Computed values

Q: What does HSE12s give for CaPd3B (space group P4mm)?
A: The cell volume per atom is 15.6 A^3/atom.

Task: estimate the MS2 result for lithium yttrium phosphide (Li3YP2) (space group P-3m1, #164).
Answer: cell volume per atom 15.7 A^3/atom